Calculated properties

Within DFT (r2SCAN), GaNiSc2 [Fm-3m] is found to have a magnetic moment per atom of 0.00 μ_B/atom.
Within r2SCAN+rVV10, AgSe6Br2 [P-1] is found to have a magnetic moment per atom of 0.00 μ_B/atom.
As measured, Co2HfGa (L2_1, Fm-3m) has a saturation moment per atom of 0.135 μB. Within DFT (r2SCAN), Co2HfGa [P4/mmm] is found to have a magnetic moment per atom of 0.26 μ_B/atom.
AuY8Sb3Te4 [R-3m] was studied in r2SCAN+rVV10, where its magnetic moment per atom equals 0.06 μ_B/atom.
CoYBa2O5 [P21/c] was studied in r2SCAN+U, where its magnetic moment per atom equals 0.00 μ_B/atom.
GaCr4GeC2 [P-6m2] was studied in DFT (r2SCAN), where its magnetic moment per atom equals 0.04 μ_B/atom.
Within r2SCAN+U, Suzuki-type CoLi6Cl8 is found to have a magnetic moment per atom of 0.00 μ_B/atom.
CuNi3Sn2S8 [Imm2] was studied in DFT (r2SCAN), where its magnetic moment per atom equals 0.07 μ_B/atom.
Within r2SCAN+U+rVV10, TiInCs2Br6 [C2/m] is found to have a magnetic moment per atom of 0.00 μ_B/atom.
MnCsO2 [C2/c] was studied in r2SCAN+U, where its magnetic moment per atom equals 0.00 μ_B/atom.
Within DFT (r2SCAN), Al4CuSc5 [P4/mmm] is found to have a magnetic moment per atom of 0.00 μ_B/atom.
Eu2Au6Al3 [R-3c] was studied in DFT (r2SCAN), where its magnetic moment per atom equals 1.27 μ_B/atom.
Am2Fe2O3Se2 [I4/mmm] was studied in DFT (r2SCAN), where its magnetic moment per atom equals 0.44 μ_B/atom.
Within DFT (r2SCAN), Au3Ni8Zr [R3m] is found to have a magnetic moment per atom of 0.25 μ_B/atom.
CoNaCsCl4 [P21/m] was studied in r2SCAN+U+rVV10, where its magnetic moment per atom equals 0.00 μ_B/atom.
Within DFT (r2SCAN), V2Ni3Pd2 [C2/m] is found to have a magnetic moment per atom of 0.00 μ_B/atom.